We ran rev-vdW-DF2//r²SCAN+rVV10 on the etch step (*Ge)GeH3 + *Ge-H → *Ge + *Ge + GeH4(g) (GeH4 leaving, with a neighbour's H; once the site has reacted with 2 H2) on H-Ge(100) surface (2×1, 1 H on each dimer atom) (A_cell = 1.28 nm²) (remark: r2SCAN+rVV10 missed its lab check on barriers) and found that its activation energy is 1.16 eV and its effective activation energy Ea,eff (largest rise from any state to any subsequent state, desorption included) is 1.16 eV. We ran rev-vdW-DF2//r²SCAN+rVV10 on the reaction N-SiHCl2* + NH2 → N-SiCl2* + NH3 (hydrogen abstraction by a radical; following N-H* + SiHCl3 → N-SiHCl2* + HCl; the grafted Si is bonded to one NH of the surface) on β-Si3N4(0001) (NH2: 6.0/nm², NH: 6.0/nm²) (A_cell = 1.50 nm²) (remark: not checked against measurements) and found that its Ea (from the adsorbed state) is -0.03 eV, its energy of the transition state with respect to the infinitely separated reactants is -0.28 eV, its backward activation energy from the adsorbed product complex is 0.96 eV and its overall ΔE‡ including the desorption step (greatest rise from any state to any that follows it) is 0.24 eV. We ran r²SCAN+rVV10 on the etch step SF6(g) → 2 F (each on 1 Si) + SF4 (on 1 Ge), where the SF4 is held only through its F, with no bond from its S to the surface (SF6 breaking its S-F bond) on bare Si0.5Ge0.5(100), with buckled dimers (p(2×2)) (1.22 nm² cell) (remark: not checked against measurements; one random arrangement of the alloy) and found that its energy barrier from the adsorbed reactants to the transition state is 0.43 eV, its ETS (relative to separated reactants) is 0.15 eV, its activation energy of the reverse reaction is 5.01 eV and its overall forward barrier (maximum energy rise between any two states in reaction order) is 0.43 eV. We ran rev-vdW-DF2//r²SCAN+rVV10 on the etch step (*O)SiF3 + *Si-F → *O-*Si + SiF4(g) (SiF4 leaving, with a neighbour's F; once the site has reacted with 2 HF) on amorphous SiO2 surface with 4.1 fluorine atoms per square nanometer (initial d(Si-F) = 1.56, 1.57, 1.57 Å and d(Si-O) = 1.60 Å at the reacting Si, 1.60 Å bond broken, cell area 1.45 nm²) (remark: r2SCAN+rVV10 missed its lab check on barriers; one patch of a glass that a learned potential made; one site of one small amorphous model; the surface is metastable, as it has a lower form) and found that its activation energy is 3.12 eV and its backward barrier from the surface-bound products is 1.20 eV. We ran rev-vdW-DF2//r²SCAN+rVV10 on the reaction O-H* + O-AlMe(OiPr)* → (O)2Al(OiPr)* + CH4 (later ligand exchange; following O-H* + AlMe2(OiPr) → O-AlMe(OiPr)* + CH4; the grafted Al is bonded to two O and one OH of the surface) on hydroxylated monoclinic HfO2 (001) with a bridging OH density of 7.6 nm⁻² (A_cell = 1.06 nm²) (remark: r2SCAN+rVV10 missed its lab check on barriers) and found that its activation energy is 0.95 eV and its backward activation energy from the adsorbed product complex is 1.09 eV. When the etch step F2(g) → 2 F (together on a further Si), with the surface's Si-Si and Si-H parted, and Si-H formed (the first reaction of F2 near the Si-Si dimer bond of (*Si)2(*SiH)SiF) on Si(100)-(2×1), with one H on each dimer atom (1.18 nm² cell) is calculated with HSE06-D3(BJ)//r²SCAN+rVV10 (remark: r2SCAN+rVV10 missed its lab check on barriers; another bond may react more easily; the saddle may be that of another motion), the intrinsic activation energy (relative to the adsorbed reactant) is 0.05 eV, the ETS relative to the separated reactants is 0.00 eV and the largest cumulative energy rise between any state and a later one on the reaction pathway is 0.05 eV. When the reaction N2H4(g) + C2H5* → N2H3* + C2H6(g) (exchange with a surface group; the molecule's H atom bonds to the surface group's C atom, and the rest of the molecule stays on the surface) at a surface Ga atom on otherwise clean (11-20)-oriented GaN surface (N-H at a neighbouring site, 1.14 nm² periodic surface cell) is calculated with ωB97M-V//r²SCAN+rVV10 (remark: not checked against measurements), the activation barrier from the adsorbed state is 1.90 eV, the TS energy vs. separated reactants is -0.11 eV and the backward barrier from the adsorbed products is 0.78 eV.